## hydroxylated α-cristobalite SiO2(101) (single silanols, 4.9 OH/nm²), band of the Si-O stretch of OH bonded to Hf and Si (one mode per cell) at the reacting site after the step O-Hf(OMe)3* → O-HfH(OMe)2* + H2C=O (earlier: Hf(OMe)4 monomer binds at O-H and loses OMe as MeOH), cell area 1.6 nm²
DFT-PBEsol results
remark: not checked against measurements; another conformer than in r2SCAN+rVV10; the product may have lower forms; rough, from few k-points
infrared intensity (per cell, summed over both in-plane directions): 220 km/mol

## β-Si3N4(10-10) (NH2: 4.5 nm⁻², NH: 4.5 nm⁻²), band of the symmetric N-H stretch of NH2 bonded to Si (one mode per cell) at the reacting site after the step N-H* + Hf(NMe2)4 → N-Hf(NMe2)3* + HNMe2, cell area 1.3 nm²
DFT-PBEsol results
remark: not checked against measurements; the product may have lower forms
infrared intensity (per cell, field normal to the surface): 7.4 km/mol

## amorphous InGaZnO4 surface carrying 6.9 × 10¹⁴ OH/cm², band of the bend of OH bonded to two Zn (mixed with the twist of SiH2 bonded to two O; the higher in wavenumber of 2 such; one mode per cell) at the reacting site after the step O-H* + O-SiH2(NEt2)* → (O)2SiH2* + HNEt2 (earlier: SiH2(NEt2)2 binds at O-H and loses NEt2 as HNEt2), cell area 1.2 nm²
r2SCAN+rVV10 results
remark: not checked against measurements; one small patch, and a learned potential made the glass; the product may have lower forms
infrared intensity (per cell, field normal to the surface): 6.0 km/mol

## hydroxylated α-Al2O3(0001) (15.3 bridging OH/nm²), band of the bend of OH bonded to two Al (the 2nd highest in wavenumber of 3 such; 5 modes per cell) at the reacting site after the step O-H* + (O)2MoF4* → (O)3MoF3* + HF (earlier: MoF6 binds at O-H and loses F as HF, then the grafted group loses F as HF to another O-H), cell area 1.4 nm²
DFT-PBEsol results
remark: not checked against measurements; the product may have lower forms
infrared intensity (per cell, field normal to the surface): 52 km/mol

## otherwise H-covered Si(110), band of the bend of SiH bonded to three Si (6 modes per cell) beside the reacting site before the step SiHCl3(g) → SiCl3* + H* (at two bonded surface atoms (bare Si and bare Si)), 1.3 nm² cell
r2SCAN+rVV10 results
remark: not checked against measurements
infrared intensity (per cell, field normal to the surface): 3.7 km/mol

## bare Ru(0001), band of the rock of CH3 bonded to N (the 2nd highest in wavenumber of 3 such; one mode per cell) at the reacting site before the step SiMe3* → SiMe2* + Me* (earlier: SiMe3(NMe2) dissociates at its bond to NMe2), 1.0 nm² cell
DFT-PBEsol results
remark: not checked against measurements
infrared intensity (per cell, field normal to the surface): 0.0 km/mol

## hydroxylated monoclinic HfO2(001), with 7.6 bridging OH per nm², band of the Hf-O stretch of OH bonded to three Hf (one mode per cell) at the reacting site after the step O-H* + HfCl4 → O-HfCl3* + HCl, 1.1 nm² cell
DFT-PBEsol results
remark: not checked against measurements; the product may have lower forms; less sure, as it couples to atoms that were held; rough, from few k-points
infrared intensity (per cell, summed over both in-plane directions): 98 km/mol

## Mo(110) (clean), band of the C-O stretch of O bonded to C and two Mo (the higher in wavenumber of 2 such; one mode per cell) at the reacting site after the step W(CO)6 → W(CO)5* + CO*, cell area 1.1 nm²
r2SCAN+rVV10 results
remark: not checked against measurements; the product may have lower forms
infrared intensity (per cell, field normal to the surface): 15 km/mol